Within DFT (r2SCAN), Al2 C1 Te1 in I-42d is found to have a formation enthalpy of -0.26 eV per atom.
Within HSE06+D3, Cl1 Ga1 Se1 in P3m1 is found to have a theoretical band gap of 3.36 eV.